Simulation summary

Calculations on the gas-phase reaction [BH2(NH2)]2 → 2 BH2(NH2) with a collision-limit estimate on r2SCAN-D4//PBE0-D3(BJ) (remark: not checked against measurements) yield a log10 k<sub>∞</sub> (s⁻¹), upper bound, 200 °C of 11.7 and a log10 k<sub>∞</sub> (s⁻¹), upper bound, 300 °C of 13.0.

Calculations on substitutional As on the O site (As<sub>O</sub>) in ZnO (in its lowest form at each charge) with r²SCAN (remark: not checked against measurements) yield a relaxation volume in charge state 0 of 15.7 Å3, a slope of the defect formation energy versus biaxial strain in the (001) plane (tensile positive) for charge state 0 of -126 meV/%, a dE_f/dε for uniaxial stress ∥ [100] (ε > 0 in tension, q = 0, min. over orientations) of -53 meV/% and a strain derivative of the defect formation energy for uniaxial stress along [100] (tensile strain positive), charge state 0, maximum over defect orientations of -23 meV/%.

Calculations on O at the Σ9 (114)[1-10] symmetric tilt grain boundary in fcc Cu (one solute atom per 1.08 nm²) with r²SCAN (remark: only its sign was checked against measurements) yield a change in ideal work of separation per segregant atom, Rice-Wang thermodynamic model, segregant at its most favourable site on either fracture surface (negative if embrittling) of -1.44 eV and a ΔW<sub>sep</sub> per unit area with the solute on its preferred fracture surface, at the most stable site of -0.21 J/m2.

With PBEsol on r2SCAN geometries, we obtain for the model's 5 Hf atoms bonded to seven O and one N in the amorphous HfO2 in a stack of a-HfO<sub>2</sub> between two TiN(001) contacts (5.2 extra O/nm²) (remark: atoms' shifts narrowly missed their lab check; one small model of the interface; the stack has a lower, rebuilt form; the shift's zero is unsure by a few tenths of an eV; the frozen core made Hf's shifts 21% too large in test molecules) a mean initial-state ΔE<sub>B</sub>(Hf 4f) relative to the mean E<sub>B</sub> at 3–5.5 Å from the metal in amorphous HfO<sub>2</sub> of 0.15 eV, a minimum initial-state contribution to the Hf 4f binding-energy shift, measured from the mean line 3 to 5.5 Å into the amorphous HfO<sub>2</sub> from the metal of -0.08 eV and a maximum initial-state Hf 4f binding energy minus the mean value in the amorphous HfO<sub>2</sub> layer 3–5.5 Å from the metal of 0.43 eV.

Calculations on the reaction SiCH3* + H* → CH4* + Si* on Si-terminated tetragonal MoSi2(112) precovered with 14.5 O per nm² (1.24 nm² cell) with harmonic transition-state theory on optB88-vdW//rev-vdW-DF2 (remark: the same calculation in rev-vdW-DF2 missed its lab check on clean surfaces' barriers; the surface itself rearranges; the layer rearranges into a higher form than its reference, and a lower one may exist; the layer has a lower arrangement that the search missed; may include a further rebuilding of the surface; the products may have a lower form, or attract) yield a log10 of the reverse rate coefficient in s⁻¹ per surface site at 300 °C, for unit coverages of the reacting species of 3.1.

Calculations on the reaction Mo(CO)6 → Mo(CO)5* + CO at a full inhibitor layer of butanoic acid (bound by nPrCOOH + OH* → C4H7O2* + H2O; 4.5 per nm²) on amorphous Al<sub>2</sub>O<sub>3</sub> surface bearing 7.2 OH groups per nm² (1.11 nm² cell, gas at 10 Pa) with transition-state theory on optB88-vdW//r2SCAN+rVV10 (remark: not checked against measurements; a surface atom is drawn up, over an unknown barrier; from a constrained structure, not a true saddle; one patch of a glass that a learned potential made; the final products' energy is unknown; the slab has a lower form; with estimated vibrations) yield a log10 of the net rate per site in s⁻¹ at 150 °C, ignoring competing reactions of -53.1, a log10 of the net rate per site in s⁻¹ at 250 °C, ignoring competing reactions of -43.0 and a log10 of the net rate per site in s⁻¹ at 350 °C, ignoring competing reactions of -36.1.

With r2SCAN-D4//ωB97X-D3(BJ), we obtain for gaseous TiMeCl⁻ (doublet, anion of: chloro(methyl)titanium) (remark: a ground state's spin is unsure) an electronic energy difference E(quartet) − E(doublet) of -0.11 eV.

Calculations on the gas-phase reaction SiF3(NHEt) → SiF3(NH2) + C2H4 with transition-state theory on PBE0-D3(BJ) (remark: not checked against measurements) yield a log10 k<sub>uni</sub> (s⁻¹) in the high-pressure limit at 200 °C of -20.5, a log10 k<sub>uni</sub> (s⁻¹) in the high-pressure limit at 300 °C of -14.5 and a log10 k<sub>uni</sub> (s⁻¹) in the high-pressure limit at 400 °C of -10.3.